Calculated properties

Formula; Symmetry; System; Functional; Remark; Result
cobalt disilicide; Fm-3m, no. 225; Pd interstitial migration; r²SCAN; a structure wasn't relaxed in its final electronic state; "Bader charge of Pd (in the lowest state) -1.48 e; magnetic moment of Pd (in the lowest state) 0 μB; relaxation volume (in the lowest state) 11.0 Å³; shortest Pd-Si distance (in the lowest state) 2.44 Å"
clean Pd(111); -; "surface Pd atom (bonded to 9 Pd, and to Cl of the adsorbate; 0.1 Å above the adsorbate-free surface's top heavy atom; one of 3 alike) beside intact adsorbed HfCl4, at a coverage of 0.95/nm²"; r2SCAN on r2SCAN+rVV10 geometries; -; "Bader charge of Pd (ground state) 0.09 e; Bader charge of Pd (with the core hole, counting its charge) 0.25 e"